Task: estimate the binary-encounter-Bethe (BEB) theory on Hartree-Fock orbitals with an ωB97M-V threshold result for gaseous SnCpCl3 (name: trichloro(cyclopentadienyl)tin) (remark: not checked against measurements).
Answer: total electron ionization (EI) cross-section maximum 22.4 Å² and peak position of the electron-impact ionization cross section 72 eV

Q: What does HSE06 give for Fe on Ga's site in InGaZnO4 in P2/m (with its cations ordered, net spin 4 μB at charge +1 and 5 μB at charge 0)?
A: The ΔQ in the one-dimensional configuration coordinate diagram (+1/0) is 1.89 amu^½ Å and the max. atomic displacement, +1/0 is 0.19 Å.

Q: What does r2SCAN+rVV10 give for H adsorbed on clean Ge(100)-p(2×2) with tilted dimers, 4.7 atoms/nm² (surface area of 1.28 nm² per cell)?
A: The back bonds broken per computational cell is 0.0.

Q: What does PBE0-D3(BJ)/SMD//B3LYP-D4 give for the aqueous cleavage of the Si-O bond of Si(OH)-O at a corner of the cage Si4O6, whose other corners bear H (a cluster model of SiO2) by acid hydrolysis with H3O⁺ (3 additional explicit water molecules, 1 M etchant, associative mechanism) (remark: this method missed its lab check; the change with temperature is unreliable; probably too high, as the hydronium must stay beside the bond)?
A: The decadic logarithm of the Eyring–Polanyi rate per bond in s⁻¹ at 80 °C with etchant at 1 mol dm⁻³ is 1.1 and the decadic logarithm of the Eyring–Polanyi rate per bond in s⁻¹ at 160 °C with etchant at 1 mol dm⁻³ is 1.4.

Task: estimate the r2SCAN+rVV10 result for initially bare RuAl(110), after adsorbing 4.0 Cl per nm² (1.00 nm² cell) (remark: r2SCAN+rVV10's magnetism here may be an artefact; this method missed its lab check on level shifts).
Answer: Φ 5.02 eV and work function change relative to the unmodified surface 0.19 eV

Task: estimate the HSE06 result for nitrogen incorporated in place of oxygen in the amorphous Ga₂O₃ network (at the position of a host O atom formerly bound to Ga (1.81 Å), Ga (1.87 Å) and Ga (1.92 Å)) (remark: a learned potential made the glass; not checked against measurements, and a related check on crystals missed; a single hole may be bound too weakly; one site in one model).
Answer: Ec − ε(+1/0) 1.66 eV, Ec − ε(0/-1) 1.76 eV, ε(+1/0) − Ev 1.92 eV and ε(0/-1) − Ev 1.81 eV

Q: What does HSE06 ΔSCF on r2SCAN geometries give for the N_Si–Sn_Si pair in Si (charge -1, atom: N with 3 Si at 1.83 to 1.84 Å, part of the defect) (remark: such values missed their lab check; one k-point can split like atoms by about 0.3 eV)?
A: The N 1s XPS chemical shift vs. N on the Si site (q = -1) is -0.11 eV.

Q: What does LAK on r2SCAN geometries give for a Zn atom (bonded to 4 O at 1.89 to 2.02 Å) in non-crystalline In–Ga–Zn oxide with [In]:[Ga]:[Zn] = 4:2:3 (defect-free, melt-quenched sample 4) (remark: such values missed their lab check; a learned potential made the glass)?
A: The C_Q(⁶⁷Zn) is -19.6 MHz.

Q: What does HSE06 ΔSCF give for a Si atom (bonded to 1 O at 1.60 Å and 3 N at 1.69 to 1.89 Å; 0.0 Å from the defect's centre; 1.4 Å into the amorphous Si4O5N2 from the interface) at a Si dangling bond (backed by two N and one O) (charge +1; 1.4 Å into the amorphous Si4O5N2 from the interface) in a stack of Si₄O₅N₂-covered Si(001) (remark: atoms' shifts narrowly missed their lab check; one small model of the interface; the frozen core made Si's shifts 12% too large in test molecules; includes this model's interface dipole)?
A: The Si 2p binding energy minus its mean over interior atoms of the silicon without the defect is 4.16 eV.

Task: estimate the r2SCAN+rVV10 result for a surface Cu atom (bonded to 9 Cu, and to N of the adsorbate; 0.3 Å above the adsorbate-free surface's top heavy atom) beside intact adsorbed SiMe3(NMe2) on bare Cu(111) (coverage 1.14 per nm²).
Answer: shortest Cu–Cu bond 2.53 Å, maximum Cu–Cu bond length 2.68 Å and Cu–N bond length to the adsorbate 2.32 Å

Q: What does HSE06 give for wurtzite GaN with Mg on 8.33% of the cation sites and Ge on 8.33% of the cation sites (stress-free, one quasi-random Ga40Mg4Ge4N48 cell, single domain) (remark: not checked against measurements)?
A: The elastic stiffness C11 is 350 GPa, the elastic stiffness C12 is 128 GPa, the elastic stiffness C13 is 95 GPa, the elastic stiffness C33 is 372 GPa and the elastic stiffness C44 is 96 GPa.

Task: estimate the HSE06-D3(BJ)//r2SCAN+rVV10 result for the etch step CCl4(g) → CCl3 (near the surface, with no covalent bond to it) + Cl (on 2 Hf), where the CCl3 is held as a cation (CCl4 breaking its C-Cl bond) on bare monoclinic HfO2(001) (1.06 nm² cell) (remark: not checked against measurements; the surface is metastable, as it has a lower form).
Answer: barrier height measured from the adsorbed state 0.78 eV, energy of the transition state relative to the isolated reactants 0.10 eV and maximum energy climb along the reaction path, from any state to a later one 0.78 eV

Q: What does PBEsol + harmonic transition-state theory on rescaled r2SCAN geometries and vibrations give for O interstitial migration in TiAl in P4/mmm (along the slowest axis, only weakly anisotropic) (remark: not checked against measurements; run without spin, though r2SCAN would give the crystal moments; a lower path may have been missed; reaching this path from the most stable site may cost more)?
A: The base-10 logarithm of the diffusivity D (m²/s) at 100 °C is -24.5, the base-10 logarithm of the diffusivity D (m²/s) at 400 °C is -16.2, the base-10 logarithm of the diffusivity D (m²/s) at 800 °C is -12.3, the effective activation energy of diffusivity, −kB d(ln D)/d(1/T), at 400 °C is 1.39 eV and the log₁₀[D₀/(m² s⁻¹)] at 400 °C is -5.8.

Task: estimate the PBE0-D3(BJ) on r2SCAN+rVV10 geometries result for the reaction Si-H + HF → Si-F + H2 of one molecule with one Si-H bond in non-crystalline SiCN hydrogenated to 21 at.% H (cell formula Si₄₆N₃₂C₂₆H₂₈) (single site chosen for low TS energy, bond length: 1.47 Å, attacked Si coordination: 1 H + 2 N + 1 C, leaving H coordination: 1 Si) (remark: the glass is a bond-switching model; this glass's gap and easiest reactions may be those of defects; the highest of 3 saddles; the H passes by way of another atom; a higher saddle may lie on the way).
Answer: calculated gamma-point energy gap of the simulation cell at the TS geometry 4.55 eV

Q: What does HISS give for a near-interface O vacancy in SiO₂/Si₃N₄ (d = 2.7 Å from interface 1 into a-SiO₂, local coordination 2 × Si) (remark: one site in one model; the same calculation in HSE06 missed its lab check)?
A: The Hubbard U of the defect level, U_eff, with q = +1 as the middle charge state is 0.56 eV, the Hubbard U of the defect level, U_eff, with q = 0 as the middle charge state is 2.56 eV and the Hubbard U of the defect level, U_eff, with q = -1 as the middle charge state is 0.73 eV.

Q: What does TASK give for V_O with added N near the a-Al₂O₃/a-InGa₃Zn₂O₈ interface (0.3 Å from interface 1 on the amorphous InGa₃Zn₂O₈ side) (remark: one site in one model; shallow levels aren't counted; a nearby site is lower; a lower state of another sort isn't counted; includes a wider rearrangement of the stack)?
A: The energetically favored charge state with the Fermi level at the top of the valence band of amorphous InGa₃Zn₂O₈ is 4 e and the defect charge state with the Fermi level at the conduction band edge of amorphous InGa₃Zn₂O₈ is -1 e.